Simulation summary

AlN, complex of a Li atom occupying an Al lattice site and a C atom occupying a N lattice site by HSE06 hybrid DFT (remark: C_N–Li_Al can rearrange into a lower defect) -> binding energy of the complex (C_N[0] + Li_Al[−1] ⇌ (C_N-Li_Al)[−1], > 0 is attractive) 1.18 eV, binding energy of the complex (C_N[−1] + Li_Al[−1] ⇌ (C_N-Li_Al)[−2], > 0 is attractive) 0.58 eV, binding energy of the complex (C_N[−1] + Li_Al[−2] ⇌ (C_N-Li_Al)[−3], > 0 is attractive) -1.63 eV
AuTeSe4 [C2/m] by r2SCAN+rVV10 -> overall nucleus-to-nucleus thickness of the 2D sheet 2.36 angstrom, d_interlayer (bulk) 3.85 angstrom, nearest atom-pair distance across the interlayer gap 3.27 angstrom
Hf2Te3 [R-3], Hf and Te on each other's sites, charge: 0 by r2SCAN+rVV10 (remark: ends as another defect, in which an exchanged atom lies far from the site that it was given) -> site-exchange energy for two neighboring atoms 5.29 eV
HfRh4Zn2Ga [P4/mmm], (001) slab, half a plane of ZnGa termination above 2 Rh by r2SCAN meta-GGA -> work function 4.4 eV
GaN, complex of the Be interstitial and a P atom occupying a N lattice site by HSE06 hybrid DFT (remark: the host may rearrange around P_N–Be_i(0)) -> transition level (+2/0) above E_v 3.07 eV, transition level (+2/0) below E_c 0.13 eV
beta-Ga2O3 [C2/m], Ge on Ga's site next to interstitial H by r2SCAN meta-GGA -> binding energy of the complex (Ge_Ga[+1] + H_i[+1] ⇌ (Ge_Ga-H_i)[+2], > 0 is attractive) -0.36 eV
HoMgIn [P-62m], (0001) slab, Mg3In2 termination above Ho3In by r2SCAN meta-GGA -> work function 3.9 eV
KPb2Br5 [I4/mcm], (112) surface, ending in half a plane of Br over Br by r2SCAN+rVV10 -> γ_surf 0.3 J/m2